First-principles data

Within DFT-PBEsol, KNaCaSn in F-43m (remark: without LO-TO splitting) is found to have a highest zone-center phonon of 153 cm-1.

Mg2HgZn5Se8 in P3m1 (-1.5% uniaxial strain parallel to [11-20]) was studied in DFT-HSE06 (remark: without LO-TO splitting), where its highest zone-center phonon equals 336 cm-1.

Within DFT-HSE06, CaF2-type PtGa2 (-1% uniaxial strain parallel to [001]) (remark: without LO-TO splitting) is found to have a highest zone-center phonon of 172 cm-1.

LuScB2O6 in R-3 (+1% uniaxial strain parallel to [0001]) was studied in DFT-r2SCAN (remark: without LO-TO splitting), where its highest zone-center phonon equals 1242 cm-1.